Calculated properties

[HSE06] CoAuAg2O4 (Pm), at the lattice parameters of Na2AuCoO4: theoretical E_gap = 2.0 eV